## tetragonal TiNb (P4/mmm, #123), (110) surface, d_slab = 12.1 Å
PBEsol results
E_vac − EF: 4.75 eV

## rhombohedral Ti2PS2 (R-3m, #166), Hf incorporated on the Ti sublattice (Hf_Ti), 1 in every 14 substituted
MACE-MPA-0 (machine-learned potential) results
remark: doubtful: it includes the strain energy of another functional's geometry
energy of substitution: -0.58 eV

## monoclinic Pb3Zr2TiO9 (Cm, #8), Bi incorporated on the Pb sublattice (Bi_Pb) (7-fold site), 1 in every 9 substituted
SCAN+rVV10 results
remark: doubtful: the moment doesn't fit the electron count, so bands are partly filled on this k-mesh
cell spin magnetic moment: 0.775 Bohr magnetons
largest atomic spin magnetic moment: 0.455 Bohr magnetons

## orthorhombic KRb3Ge2I8 (Amm2, #38)
PBEsol+D3 results
remark: doubtful: it includes the strain energy of another functional's geometry
heat of formation: -1.51 eV atom⁻¹

## Rb2Ti6O13 (C2/m), neutral O vacancy (site 6 of 7), 42-atom cell, from the pure elements
r2SCAN+D3(BJ) results
remark: doubtful: it includes the strain energy of another functional's geometry
defect formation energy: 5.83 eV

## rhombohedral Ga4BAs4Sb (R3m, #160), (11-20) surface, d_slab = 7.9 Å
HISS results
conduction band minimum below the vacuum level: 3.89 eV

## Sc4SiGe3 (Cm)
MACE-MPA-0 (machine-learned potential) results
speed of sound (shear waves, polycrystal): 3.778 km/s
θD from elastic constants: 465.9 K

## hexagonal Sr3Pt (P6322, #182)
HSE06 results
elastic constant C44: 12.52 GPa
Voigt-Reuss-Hill Poisson ratio ν_VRH: 0.257
polycrystalline P-wave velocity: 2.852 km/s
speed of sound (shear waves, polycrystal): 1.631 km/s
θD from elastic constants: 154.2 K